Computed values

r²SCAN with HSE06 band edges predicts that the V_O defect in delafossite AgRhO2 (in the growth that favours it most) (remark: further charges may be stable) has a formation energy ΔE_f with the Fermi level at the center of the bandgap of 1.41 eV. r²SCAN+rVV10 with HSE06 band edges gives the La_Ba defect in Ba2OSe (Pmn21) (site 2a at 0 0.07 0) a (+1/0) level relative to the valence band maximum of 2.88 eV and a (+1/0) level's depth below the conduction band minimum of 0.02 eV. r²SCAN+rVV10 gives the (10-10) Ba3TeS2 surface (P-3m1) (terminated by Ba (out of BaS), with S (out of BaS) and BaTe beneath, from the bulk band edges) an EA of 0.66 eV. r2SCAN meta-GGA predicts that the (101) Sr3V2H2O5 surface (Immm) (terminated by half a plane of Sr, with H, Sr and O beneath) has a change in distance of the outermost Sr atoms from the slab midplane on relaxation of -0.32 Å. r2SCAN meta-GGA gives the (11-20) Nd(ClO4)3 surface (P63/m) (O-terminated, with 2 O, half a plane of Cl2O2, 2 O, Cl, 2 O and Cl beneath) (remark: 4f levels left out) a calculated band gap energy at the crystal face of 5.07 eV. HSE06 hybrid DFT predicts that the (10-11) trigonal LaF3 surface (F-terminated, with half a plane of F, half a plane of F and La beneath, from the bulk band edges) has an EA of 0.11 eV. r2SCAN meta-GGA predicts that a small electron polaron in Ag2HgGeS4 (I-42m) (remark: no self-trapped carrier was found) has a self-trapping energy of 0.00 eV. r²SCAN+rVV10 predicts that GePS (Pnna) has a calculated energy band gap of an isolated layer of 2.36 eV. r2SCAN meta-GGA predicts that a substitutionally disordered alloy of Gd1.5In0.5O3 (Ia-3) has a mean nearest-neighbor In–O bond distance of 2.23 Å and a mean nearest-neighbor Gd–O bond distance of 2.32 Å. HSE06 hybrid DFT predicts that the (110) surface of SrAu2O4 (I41/a) (ending in half a plane of Au over O, from the bulk band edges) has an IP of 7.45 eV. r²SCAN+rVV10 predicts that Li2B2O4(OH)4 (P21/c) has a basal spacing of the crystal of 6.87 Å and a nearest atom-pair distance across the interlayer gap of 1.74 Å. r²SCAN+rVV10 predicts that the (10-1) Bi4As3S surface (Pm) (AsS-terminated, with 2 Bi beneath) has a vacuum work function of 4.00 eV. r2SCAN meta-GGA gives the neutral V_Al defect in Co4Ga3Al (P4/mmm) (Al-rich) (remark: ends as Co on Al's site beside a vacancy of Co) an E_f (unrelaxed) of 3.82 eV and a net magnetic moment change Δμ of 3.1 Bohr magnetons. r²SCAN with HSE06 band edges predicts that the F_O defect in BaMgTe2O7 (Ama2) (site 8c at 0.01 0.34 0.81) has an emission FWHM at 300 K for hole capture in charge state -1 of 0.62 eV. r²SCAN+rVV10 gives Sr2MgI6 (C2/m) a convex hull distance ΔE_hull of 38 meV per atom, a cohesive energy (E_coh) of 3.27 eV atom⁻¹, a mass per unit volume of 4.23 g/cm3 and a formation energy with SOC of -1.648 eV atom⁻¹. r²SCAN with HSE06 band edges gives the Ni_Co defect in AgCoO2 (P63/mmc) (in the growth that favours it most) a formation energy ΔE_f with the Fermi level at the center of the bandgap of 0.25 eV.